{"compound": "monoclinic AgBiBr4", "space_group": "P2/m, no. 10", "system": "1 GPa", "method": "DFT (LDA)", "volume per atom [A^3/atom]": 29}
{"compound": "monoclinic InAl3O6", "space_group": "Cm, no. 8", "method": "PBE0@PBE", "calculated band gap [eV]": 5.0}
{"compound": "monoclinic Ag3NiB2O6", "space_group": "P2_1/c, no. 14", "method": "DFT-r2SCAN", "magnetic moment [μB/atom]": 0.2}
{"compound": "TiMoCoAl", "space_group": "F-43m", "method": "RPBE", "magnetic moment [μB/atom]": 0.8}